Simulation summary

We ran r2SCAN+rVV10 on a single Mg adatom on Mo(211) (remark: the slab's magnetism may be an artefact) and found that its shortest distance to an Mo atom at the most stable adsorption site is 2.81 Å, its zad − z_top(clean) at the lowest-energy site is 1.55 Å, its net atomic charge from Bader analysis at the most stable site is 1.17 e and its magnitude of the Hirshfeld atomic spin population N↑ − N↓ of the adatom at the minimum-energy site is 0.02 μB.